DFT results

r2SCAN+rVV10 on r2SCAN geometries gives cleavage through a sheet of Ru on Ta sites in the (10-10) plane of TaN (space group P-6m2) (WC-type structure, 2.95 Ru per nm² or 1 per 4 primitive cells of the plane, neutral cell, cut between atomic planes 1.70 Å apart, with N outermost on one side and Ta on the other) (remark: not checked against measurements; r2SCAN probably overstates the clean faces' magnetism) a change in the work of rigid separation from the pure host value, per ruthenium atom of -2.85 eV, a peak cohesive stress in unrelaxed cleavage, approximated by the stress at r2SCAN's peak-stress opening of 53.2 GPa and a relative change in cohesive strength vs. the pure crystal (estimated at the r2SCAN peak-stress separation) of -18.1 %.